Simulation summary

SiO2(101) (α-cristobalite, 4.9 NH2/nm²), band of the free N-H stretch of weakly hydrogen-bonded NH2 bonded to Hf and Si (one mode per cell) at the reacting site after the step N-H* + Hf(NEtMe)4 → N-Hf(NEtMe)3* + HNEtMe, 1.6 nm² cell by rev-vdW-DF2 (remark: not checked against measurements; one of several forms of this termination; the product may have lower forms) => infrared intensity (per cell, field normal to the surface) 18 km/mol
otherwise H-covered Si(001)-2×1, band of the O-H stretch of OH bonded to Ge (one mode per cell) at the reacting site after the step H2O(g) → OH* + H* (at the two atoms of one dimer (bare Ge and bare Ge)), 2.4 nm² cell by r2SCAN+rVV10 (remark: not checked against measurements; this method's intensities are noisy on Si and Ge, and weak ones by twofold or more; the product may have lower forms) => infrared intensity (per cell, field normal to the surface) 14 km/mol